First-principles data

SnGe2SiO8 (space group C2/m), -0.5% uniaxial strain along [001]; PBEsol; CBM effective mass 0.26 m_e